Simulation summary

DFT-r2SCAN run on La6RuIrPt2 (R3) finished: resistivity times mean free path along worst axis = 33.5 ×10⁻¹⁶ Ω m²
DFT-r2SCAN run on tetragonal Sr₂Pd₄InAs₃ (No. 115) finished: resistivity times mean free path along worst axis = 23.3 ×10⁻¹⁶ Ω m²
DFT-r2SCAN run on LuRu2Si2 (I4/mmm) finished: resistivity times mean free path along worst axis = 15.5 ×10⁻¹⁶ Ω m²
DFT-r2SCAN run on orthorhombic CrMnZn (No. 44) finished: resistivity times mean free path along worst axis = 224 ×10⁻¹⁶ Ω m², spin polarisation of current = 42 %
DFT-r2SCAN run on rhombohedral CaY₃In₄ (No. 166) finished: resistivity times mean free path along worst axis = 24.2 ×10⁻¹⁶ Ω m²
DFT-r2SCAN run on monoclinic TiNb₆Mo₂ (No. 12) finished: resistivity times mean free path along worst axis = 10.6 ×10⁻¹⁶ Ω m²
DFT-r2SCAN run on monoclinic W₂FeNi₆ (No. 12) finished: resistivity times mean free path along worst axis = 22.3 ×10⁻¹⁶ Ω m²
DFT-r2SCAN run on CaZnGaAl2 (I4mm) finished: resistivity times mean free path along worst axis = 64.4 ×10⁻¹⁶ Ω m²
DFT-r2SCAN run on monoclinic CeGd₃S₄ (No. 12) finished: resistivity times mean free path along worst axis = 25.7 ×10⁻¹⁶ Ω m², spin polarisation of current = 44 %
DFT-r2SCAN run on tetragonal Ru₂ZrAl (No. 123) finished: resistivity times mean free path along worst axis = 12.6 ×10⁻¹⁶ Ω m²
DFT-r2SCAN run on tetragonal La₂Zn₃AlGe₄ (No. 115) finished: resistivity times mean free path along worst axis = 88.2 ×10⁻¹⁶ Ω m²
DFT-r2SCAN run on Pd2Pt8Al (Immm) finished: resistivity times mean free path along worst axis = 17.1 ×10⁻¹⁶ Ω m²